First-principles data

Li2Y4W7O22 [#143] was studied in r²SCAN, where its magnetization M equals 0.0 μB per atom.
Within r²SCAN, CaSc2O4 [#227] is found to have an αV/3 at 300 K (r2SCAN, full QHA) of 7.4 ppm/°C and a fraction of the positive contribution to thermal expansion canceled by modes with negative Grüneisen parameters at 300 K (r2SCAN) of 4 %.